Calculated properties

A (100)-cut slab of CaGa<sub>3</sub>Zn (with a thickness of about 8 Å) was studied in DFT (PBEsol) (remark: doubtful), where its density of states within about 0.2 eV of the Fermi energy equals 0.467 states/eV per atom.

A (10-11)-oriented surface of Co<sub>6</sub>Ge<sub>4</sub>ScSi<sub>2</sub> in P6/mmm (7.4 Å slab) was studied in DFT (r2SCAN), where its density of states within about 0.2 eV of the Fermi energy equals 0.754 states/eV per atom.

The (100) surface of ScGa in Cmcm (15.8 Å film) was studied in HISS, where its density of states within about 0.2 eV of the Fermi energy equals 0.614 states/eV per atom.

Within DFT (PBEsol), a (100)-oriented surface of Pb<sub>2</sub>U in Cmmm (6.7 Å slab) is found to have a density of states within about 0.2 eV of the Fermi energy of 1.927 states/eV per atom and a spin polarisation near the Fermi level of 21.25 %.

The (100) surface of Ti6Ni2N in C2/m (20.1 Å film) was studied in DFT (r2SCAN), where its density of states within about 0.2 eV of the Fermi energy equals 0.974 states/eV per atom.

Within r2SCAN+D3(BJ)-ATM, Rb2TaF2Br4 in C2/m is found to have a density of states within about 0.2 eV of the Fermi energy of 0.487 states/eV per atom.

Within DFT (PBEsol), a (100)-oriented surface of Ag<sub>2</sub>Sn in I4/mmm (5.5 Å slab) is found to have a density of states within about 0.2 eV of the Fermi energy of 0.308 states/eV per atom.

A (100)-oriented surface of NbSiY in P4/nmm (5.9 Å slab) was studied in r2SCAN+D3(BJ), where its density of states within about 0.2 eV of the Fermi energy equals 1.134 states/eV per atom.